Formula & Symmetry & Functional & Atomic volume [Å³/atom] \\
\hline
As$_{2}$Ru$_{3}$ & P$\bar{1}$, #2 & r2SCAN+rVV10 & 14.9 \\